Computed values

MgLaScCd (space group F4̄3m) was studied in HSE03, where its average DOS within approximately ±0.2 eV of the Fermi level equals 0.954 states/eV per atom and its ⟨v_F⟩ equals 2.976 10⁵ m/s.

Within r2SCAN, PdNi₃Si₄ (space group Amm2) ((100)-plane biaxial strain: +2%, cell clamped out of plane) is found to have an average DOS within approximately ±0.2 eV of the Fermi level of 0.274 states/eV per atom, an energy relative to the unstrained structure of 11.78 meV/atom and a mean in-plane normal stress in the tension-positive convention of 7.325 GPa.

Within HSE12s, LaReSi2 (space group Cmcm) (on the lattice of LaMnSi2) is found to have an average DOS within approximately ±0.2 eV of the Fermi level of 0.376 states/eV per atom.

Within r2SCAN, ζ-V₄C₃ is found to have an average DOS within approximately ±0.2 eV of the Fermi level of 0.465 states/eV per atom and an energy relative to the Cmmm phase of -2.81 meV/atom.

Ag2Ga2SSe3 (space group R3m) (on the lattice of In2Ga2SSe3) was studied in BEEF-vdW, where its average DOS within approximately ±0.2 eV of the Fermi level equals 0.831 states/eV per atom.

Zr₃V₂Zn (space group P4/mmm) (in the Zr₃Ti₂Zn lattice) was studied in LDA (VWN), where its average DOS within approximately ±0.2 eV of the Fermi level equals 1.727 states/eV per atom.

GaZn₂Ge (space group R3m) was studied in rev-vdW-DF2, where its average DOS within approximately ±0.2 eV of the Fermi level equals 0.376 states/eV per atom and its ⟨v_F⟩ equals 10.92 10⁵ m/s.

Within r2SCAN, MgCu₂PbTe₄ (space group I4̄2m) is found to have an average DOS within approximately ±0.2 eV of the Fermi level of 0.197 states/eV per atom.

Within r²SCAN+rVV10, CoPdGe₄ (space group R3̄m) ((0001)-plane biaxial strain: -1%) is found to have an average DOS within approximately ±0.2 eV of the Fermi level of 0.322 states/eV per atom, an energy relative to the unstrained structure of 0.686 meV/atom and a mean in-plane normal stress in the tension-positive convention of -0.092 GPa.

orthorhombic nickel monosilicide (space group Pnma) ((100)-plane biaxial strain: +1%) was studied in LDA (remark: doubtful), where its average DOS within approximately ±0.2 eV of the Fermi level equals 0.240 states/eV per atom.

half-Heusler MgAuSn (space group F4̄3m) was studied in PBEsol, where its average DOS within approximately ±0.2 eV of the Fermi level equals 0.342 states/eV per atom and its ⟨v_F⟩ equals 10.06 10⁵ m/s.

Within HSE06, Nb₅Mo₃ (space group Cmmm) (in the V₅Mo₃ lattice) is found to have an average DOS within approximately ±0.2 eV of the Fermi level of 0.500 states/eV per atom.

Sc2Pb (space group P63/mmc) was studied in r²SCAN-L, where its average DOS within approximately ±0.2 eV of the Fermi level equals 1.633 states/eV per atom.

AlAgCu₄ (space group F4̄3m) was studied in r²SCAN-L, where its average DOS within approximately ±0.2 eV of the Fermi level equals 0.420 states/eV per atom.

Within PBEsol, WSi2C3 (space group Imm2) (+0.75% uniaxial strain along [001]) is found to have an average DOS within approximately ±0.2 eV of the Fermi level of 0.480 states/eV per atom, an energy relative to the unstrained structure of 0.427 meV/atom and a σ_uniaxial (tensile > 0) of 1.729 GPa.

Within TM, HfTa₃P₂ (space group I4mm) is found to have an average DOS within approximately ±0.2 eV of the Fermi level of 0.527 states/eV per atom.

Ba₂Ag (space group I4/mcm) (in the Ca₂Ag lattice) was studied in PBEsol, where its average DOS within approximately ±0.2 eV of the Fermi level equals 1.131 states/eV per atom, its free-carrier plasma energy averaged over all directions equals 3.383 eV, its ab-plane unscreened plasma frequency equals 3.378 eV, its bare c-axis plasma frequency ω_p,c equals 3.394 eV, its direction-averaged resistivity scaling figure of merit (ρ_0λ) equals 16.68 10⁻¹⁶ Ω m² and its basal-plane resistivity scaling figure of merit (ρ_0λ) equals 16.47 10⁻¹⁶ Ω m².

NbRh₄Al₅ (space group P4/mmm) was studied in PBEsol, where its average DOS within approximately ±0.2 eV of the Fermi level equals 0.308 states/eV per atom, its shear modulus (VRH average) equals 102.4 GPa, its Young's modulus (Voigt–Reuss–Hill average) equals 261.6 GPa, its elastic stiffness c11 equals 336.6 GPa, its elastic stiffness c12 equals 120.2 GPa and its elastic stiffness c13 equals 144.3 GPa.

Within r2SCAN, La₂AgNiSb₂ (space group P6̄m2) is found to have an average DOS within approximately ±0.2 eV of the Fermi level of 0.846 states/eV per atom, a free-carrier plasma energy averaged over all directions of 2.240 eV, an ab-plane unscreened plasma frequency of 2.496 eV, a bare c-axis plasma frequency ω_p,c of 1.609 eV, a direction-averaged resistivity scaling figure of merit (ρ_0λ) of 22.77 10⁻¹⁶ Ω m² and a basal-plane resistivity scaling figure of merit (ρ_0λ) of 19.04 10⁻¹⁶ Ω m².

In₃AsS₂ (space group Immm) (in the Sc₃AsS₂ lattice) was studied in PBEsol, where its average DOS within approximately ±0.2 eV of the Fermi level equals 0.244 states/eV per atom.

NbZn₂Al (space group P4/mmm) was studied in LDA, where its average DOS within approximately ±0.2 eV of the Fermi level equals 0.240 states/eV per atom and its ⟨v_F⟩ equals 6.547 10⁵ m/s.

Within SCAN+rVV10, Mg₃AgAl₃Ge₂ (space group P6̄2m) is found to have an average DOS within approximately ±0.2 eV of the Fermi level of 0.296 states/eV per atom.

NbZrC (space group P3m1) was studied in optB88-vdW, where its average DOS within approximately ±0.2 eV of the Fermi level equals 0.973 states/eV per atom and its ⟨v_F⟩ equals 2.806 10⁵ m/s.

Within PBEsol+D3, Ca₃Mg₃Ga₂ (space group P6̄2m) is found to have an average DOS within approximately ±0.2 eV of the Fermi level of 0.554 states/eV per atom.

KS8 (space group I-4m2) was studied in MS-B86bl, where its average DOS within approximately ±0.2 eV of the Fermi level equals 0.691 states/eV per atom.

Within PBEsol, Mo₅Pt (space group Cmmm) is found to have an average DOS within approximately ±0.2 eV of the Fermi level of 0.972 states/eV per atom, a shear modulus (VRH average) of 79.32 GPa, a Young's modulus (Voigt–Reuss–Hill average) of 217.4 GPa, a Poisson's ratio from the Hill-averaged bulk and shear moduli of 0.371, a polycrystalline P-wave velocity of 5.624 km/s and a speed of sound (shear waves, polycrystal) of 2.549 km/s.

Within r2SCAN, TiNi₂Pb (space group Fm3̄m) (in the TiNi₂Sn lattice) is found to have an average DOS within approximately ±0.2 eV of the Fermi level of 0.571 states/eV per atom, a ⟨v_F⟩ of 3.566 10⁵ m/s and a largest on-site spin moment of 0.000 μB.

BaHfP2 (space group R-3m) was studied in PBEsol, where its average DOS within approximately ±0.2 eV of the Fermi level equals 0.191 states/eV per atom and its ⟨v_F⟩ equals 5.615 10⁵ m/s.

LiZnGe (space group F4̄3m) was studied in vdW-DF3-opt1, where its average DOS within approximately ±0.2 eV of the Fermi level equals 0.362 states/eV per atom and its ⟨v_F⟩ equals 10.70 10⁵ m/s.

W₂NbSb (space group P4₂/mmc) was studied in optB88-vdW, where its average DOS within approximately ±0.2 eV of the Fermi level equals 0.535 states/eV per atom.

A15 V₃Ge (space group Pm3̄n) (uniaxially strained by +2.4% along [110]) was studied in WC, where its average DOS within approximately ±0.2 eV of the Fermi level equals 1.495 states/eV per atom.

Within rSCAN, hexagonal diamond elemental tin (space group P6₃/mmc) is found to have an average DOS within approximately ±0.2 eV of the Fermi level of 0.028 states/eV per atom.